Simulation summary

We ran r²SCAN on a neutral O vacancy in Bi2(SeO3)3 (space group P21/c) (site 4e at 0.41 0.56 0.34, O-rich) and found that its unrelaxed defect formation energy is 2.89 eV and its ΔM_net is 0.0 μ_B.
When a neutral vacant nitrogen site in AsMg2N3 (space group Cmc21) (Wyckoff position 4a at (0, 0.37, 0.87), N-rich limit) is calculated with r²SCAN, the unrelaxed defect formation energy is 2.66 eV and the ΔM_net is 1 μ_B.
When a neutral O vacancy in La2CuO4 (space group Cmce) (site 8e at 0.25 0.49 0.25, O-rich) is calculated with r²SCAN, the unrelaxed defect formation energy is 3.79 eV and the ΔM_net is 0.0 μ_B.
When a neutral vacant arsenic site in calcium magnesium arsenide (CaMg2As2) (space group P-3m1) (arsenic chemical potential at its upper limit) is calculated with r²SCAN, the unrelaxed defect formation energy is 4.63 eV.